DFT results

formula & case & method & remark & result \\
\hline
α-cristobalite SiO2(101) with 4.9 single silanols per nm² & reaction O-H* + V(NEtMe)4 → O-V(NEtMe)3* + HNEtMe (first ligand exchange), 1.63 nm² cell & RPBE//r²SCAN+rVV10 & not checked against measurements & binding energy before reaction (negative if bound) 0.35 eV; overall reaction energy at the best site found, separated reactants to separated products -0.43 eV \\
hydroxylated m-HfO2(-111) (2.3 terminal OH nm⁻², 2.3 bridging OH nm⁻²) & reaction O-SiH(NMe2)2* + H2O → O-SiH(NMe2)(OH)* + HNMe2 (co-reactant's ligand exchange; following O-H* + SiH(NMe2)3 → O-SiH(NMe2)2* + HNMe2; the grafted Si is bonded to one O of the surface), A_cell = 1.31 nm² & HSE06-D3(BJ)//r²SCAN+rVV10 & not checked against measurements & initial-state adsorption energy ΔE_ads (negative if energetically favourable) -1.30 eV; ΔE_rxn (separated reactants → separated products) -1.10 eV \\
Si0.5Ge0.5(100), with OH on each dimer's Si and H on its Ge, on alternate sides of the row & etch step (*Ge)2(*GeH)Si(OH) + H2O(g) → (*Ge)2Si(OH)2 + *GeH2 (H2O breaking the Si-Ge dimer bond), at the Si that starts bonded to O at 1.66, Ge at 2.39, Ge at 2.39 and Ge at 2.46 Å, whose 2.46 Å bond breaks, 1.22 nm² cell & HSE06-D3(BJ)//r²SCAN+rVV10 with a ωB97M-V cluster correction & not checked against measurements; one random arrangement of the alloy & binding energy of the reactant to the surface (negative if bound) -0.54 eV; reaction energy from separated reactants to product -1.00 eV \\
clean Si(001)-(2×1) surface & reaction Si4H10(g) → Si2H5* + Si2H5* (dissociative adsorption; the two halves go to the two atoms of one dimer) at whichever two nearby dimer atoms give the lowest path (bare Si and bare Si), in-plane supercell area 2.36 nm² & r²SCAN+rVV10 & not checked against measurements & binding energy before reaction (negative if bound) -0.98 eV; reaction energy relative to the separated reactants -2.90 eV; product energy referenced to the separated reactants, at the energetically preferred site found -2.96 eV \\
β-Si3N4(0001) with 6.0 Cl and 6.0 NH per nm² & etch step (*N)2(*NH)SiCl + HF(g) → (*N)(*NH)SiClF + *NH (HF breaking the Si-N back bond (to *N)), 1.50 nm² cell & HSE06-D3(BJ)//r²SCAN+rVV10 & not checked against measurements & binding energy of the reactant to the surface (negative if bound) -0.16 eV; reaction energy from separated reactants to product 0.24 eV; net energy change from non-interacting reactants to product at the preferred site among those tested 0.14 eV \\
hydroxylated monoclinic ZrO2(001), with 7.5 bridging OH per nm² & reaction O-AlMe(OiPr)* + H2O → O-Al(OH)(OiPr)* + CH4 (co-reactant's ligand exchange; following O-H* + AlMe2(OiPr) → O-AlMe(OiPr)* + CH4; the grafted Al is bonded to two O and one OH of the surface), 1.07 nm² cell & RPBE//r²SCAN+rVV10 & not checked against measurements & initial-state adsorption energy ΔE_ads (negative if energetically favourable) -0.26 eV; ΔE_rxn (separated reactants → separated products) -0.71 eV; reaction energy ΔE at the best site sampled, with reactants and products at infinite separation -1.54 eV; energy of reaction with all products still adsorbed, relative to the isolated reactants -0.66 eV; ΔE_des (gaseous product) -0.05 eV \\
hydroxylated α-phase Al2O3(0001) at 15.3 bridging OH per nm² & reaction O-H* + BMe3 → O-BMe2* + CH4 (first ligand exchange), A_cell = 1.37 nm² & rev-vdW-DF2//r²SCAN+rVV10 & not checked against measurements & initial-state adsorption energy ΔE_ads (negative if energetically favourable) -0.48 eV; ΔE_rxn (separated reactants → separated products) -1.24 eV; energy of reaction with all products still adsorbed, relative to the isolated reactants -1.42 eV; ΔE_des (gaseous product) 0.18 eV \\
Ge(111) with a full layer of H, one on each top Ge atom & etch step (*Ge)SiHCl2 + H(g) → *Ge• + SiH2Cl2(g) (H• breaking the last Si-Ge back bond, from the Si side), 1.25 nm² slab cell & HSE06-D3(BJ)//r²SCAN+rVV10 & not checked against measurements & initial-state adsorption energy E_ads (negative values indicate binding) 0.00 eV; lowest reaction energy found among the sites, separated reactants to separated products -0.81 eV \\
hydroxylated bixbyite In2O3(111) with 3.4 bridging OH/nm² & reaction O-In(NMe2)2* + H2O → O-In(NMe2)(OH)* + HNMe2 (co-reactant's ligand exchange; following O-H* + In(NMe2)3 → O-In(NMe2)2* + HNMe2; the grafted In is bonded to two O of the surface), in-plane supercell area 1.78 nm² & r²SCAN+rVV10 & not checked against measurements & binding energy before reaction (negative if bound) -1.33 eV; ΔE_rxn from the separated reactants to the separated products -0.10 eV; overall reaction energy at the best site found, separated reactants to separated products -0.16 eV; E(adsorbed products) − E(separated reactants), before desorption -0.97 eV; energy required to desorb the gaseous product 0.88 eV \\
clean GaAs(001)-c(4×4)α & reaction Sb(CH3)3(g) → Sb(CH3)2* + CH3* (dissociative adsorption; Sb(CH3)2 goes to the Ga atom and CH3 to the As atom) at the two atoms of one dimer (bare Ga and bare As), the dimer is the middle one of its block, 1.28 nm² cell & RPBE//r²SCAN+rVV10 & not checked against measurements & binding energy before reaction (negative if bound) -0.32 eV; reaction energy relative to the separated reactants -0.20 eV \\